Simulation summary

AlN(0001) with a 3:4 ratio of adsorbed F to top-layer Al, surface Al atom (bonded to F and 3 N; 1.7 Å below the adsorbate-free surface's top heavy atom; one of 3 alike) beside intact adsorbed AlMe3, surface coverage 1.00 nm⁻² by r2SCAN ΔSCF on r2SCAN+rVV10 geometries (remark: its lab check passed, but had no case like this; the slab has an unscreened polarization field; a bond of the surface opens) => Al 2p3/2 final-state shift vs. the substrate line 0.40 eV